Calculated properties

vdW-DF gives trigonal HfSn2SSe5 (P3m1) (uniaxial strain ε = +0.75% along [1-100]) (remark: doubtful: the differences between the cells may be largely numerical noise or rounding) a conduction-band effective mass of 0.42 mₑ.